DFT results

With r2SCAN+D3(BJ), we obtain for the neutral Va_S defect (site 1 of 4) in TiSnS₄ (P3̄m1) (36-atom cell) a calculated E_LUMO − E_HOMO of 0.000 eV.
Calculations on Si substituting for N (site 8 of 8) in YScN2 (R3m) (1 in 24) with DFT (PBEsol) (remark: doubtful: it relaxed to a cell whose proportions differ from the given one's by over 8%) yield a calculated E_LUMO − E_HOMO of 0.000 eV.
With r2SCAN0, we obtain for the neutral Va_Cs defect in CsPbIrH₆ (P3m1) (72-atom cell) a calculated E_LUMO − E_HOMO of 1.749 eV, a M_tot per cell of 1 μB and a largest local spin magnetic moment μ_spin of 0.155 μB.
With MS2, we obtain for Bi substituting for Sn in Pb2Sn2Se3Te (Pmmm) (1 in 8) a calculated E_LUMO − E_HOMO of 0.000 eV.
With AM05, we obtain for Ta₃Al₂C (P4₁32) a calculated E_LUMO − E_HOMO of 0.000 eV.
Calculations on the Sn_As defect in BaZrAs₂O₈ (P3̄) (1 in 6) with DD-r2SCANH yield a calculated E_LUMO − E_HOMO of 5.138 eV, a M_tot per cell of 1 μB and a largest local spin magnetic moment μ_spin of 0.849 μB.
Calculations on the As_S defect in CoAl₂S₄ (I4₁/amd) (1 in 16) with DFT (PBEsol) (remark: not the ground state; doubtful: it relaxed to a cell whose proportions differ from the given one's by over 8%) yield a calculated E_LUMO − E_HOMO of 0.000 eV.
Calculations on the Sn_As defect (site 4 of 5) in Ga₄B₂As₅Sb (P3m1) (6.67% Sn) with r2SCAN meta-GGA yield a calculated E_LUMO − E_HOMO of 0.000 eV.
With DFT-LDA, we obtain for GeSi₁₁ (Fmm2) a calculated E_LUMO − E_HOMO of 0.158 eV.
Calculations on the Bi_Ti defect in TiC₂O₆ (P2₁/c) (1 in 4) with DD-RSH-CAM yield a calculated E_LUMO − E_HOMO of 2.427 eV, a M_tot per cell of 1 μB and a largest local spin magnetic moment μ_spin of 0.151 μB.
Calculations on the Cd_Na defect in Na₂AgP (Cmcm) (1 in 16) with PBEsol+D3(BJ) yield a calculated E_LUMO − E_HOMO of 0.000 eV.
Calculations on Hg₂Zn₃Se₄Te (R3m) with r2SCAN+D4 yield a calculated E_LUMO − E_HOMO of 0.195 eV.
Calculations on Ga substituting for Al in RuAl2 (Fddd) (1 in 32) with DFT (PBEsol) yield a calculated E_LUMO − E_HOMO of 0.079 eV.
Calculations on the Cl_S defect (next to 3 Sn) in HfSnSSe₃ (P3m1) (1 in 6) with rev-vdW-DF2 yield a calculated E_LUMO − E_HOMO of 0.000 eV.
Calculations on Pb substituting for Si (site 2 of 4) in 8H-SiC (P63mc) (12.5% Pb) with DFT-LDA yield a calculated E_LUMO − E_HOMO of 0.025 eV.
Calculations on the Al_Ge defect (site 2 of 2) in Ge₂ZrTiO₆ (R3m) (1 in 6) with r2SCAN meta-GGA yield a calculated E_LUMO − E_HOMO of 0.739 eV.
Calculations on the Pt_Al defect (6-fold site) in sillimanite (Al₂SiO₅) (1 in 8) with optB86b-vdW yield a calculated E_LUMO − E_HOMO of 0.617 eV.
Calculations on Y substituting for Ba in BaTi2HfO6 (Pmn21) (1 in 4) with r2SCAN50 (remark: doubtful: the k-mesh, or the interpolation on it, may be too coarse) yield a calculated E_LUMO − E_HOMO of 1.812 eV.
Calculations on the neutral Va_In defect (site 4 of 6) in In₆P₅Sb (P3m1) (36-atom cell) with SCAN+rVV10 (remark: doubtful: the moment doesn't fit the electron count, so bands are partly filled on this k-mesh) yield a calculated E_LUMO − E_HOMO of 0.000 eV.
Calculations on vesignieite BaH₂Cu₃V₂O₁₀ (C2/m) with HSE06 hybrid DFT (remark: not the ground state) yield a calculated E_LUMO − E_HOMO of 3.074 eV and a largest local spin magnetic moment μ_spin of 0.775 μB.
Calculations on the P_Se defect (site 1 of 2) in Pb₃SSe₂ (P1̄) (1 in 8) with SG4 yield a calculated E_LUMO − E_HOMO of 0.000 eV.
Calculations on the neutral Va_Ga defect in a sheet of GaBNP (32-atom cell) with HISS yield a calculated E_LUMO − E_HOMO of 0.379 eV and a largest local spin magnetic moment μ_spin of 0.415 μB.
With HSE06 hybrid DFT, we obtain for the Fe_Pb defect in alpha-PbO₂ (6.25% Fe) (remark: doubtful: the moment doesn't fit the electron count, so bands are partly filled on this k-mesh) a calculated E_LUMO − E_HOMO of 0.000 eV, a M_tot per cell of 2.25 μB and a largest local spin magnetic moment μ_spin of 2.080 μB.
With DFT (PBEsol), we obtain for TiCoCuSn (F4̄3m) a calculated E_LUMO − E_HOMO of 0.057 eV.